Simulation summary

## a single Pt adatom on Ti(0001) under 1.5% of biaxial tension
PBEsol results
distance to the nearest Ti atom (at the easiest hop's saddle): 2.43 Å
height above the clean surface's outermost atom (at the easiest hop's saddle): 1.76 Å
magnitude of its Hirshfeld spin moment (at the easiest hop's saddle): 0.00 μB